DFT results

## cleavage of hydrogen from surface-bound CHNH2, with CNH2 and H both staying adsorbed, on Mo5Si3(110) terminated by silicon
rev-vdW-DF2 results
TS C···H distance (bond cleavage): 1.59 Å
magnitude of the TS imaginary frequency with the slab atoms held fixed: 735 cm⁻¹
net QTAIM charge on the adsorbate in the transition state: -0.44 e
zero-point vibrational energy correction to the forward reaction barrier: -0.18 eV

## amorphous In-Ga oxide (In:Ga = 1:2), O atom (bonded to 3 Ga; 2.57 Å from the defect) at an O vacancy (charge +2; the missing O was bonded to 2 Ga; nearest metals Ga at 1.9 Å, Ga at 2.7 Å, Ga at 2.8 Å, In at 2.8 Å and Ga at 3.1 Å)
LAK on r²SCAN geometries results
remark: such values missed their lab check; a learned potential made the glass
¹⁷O NMR quadrupolar coupling parameter C_Q: 6.28 MHz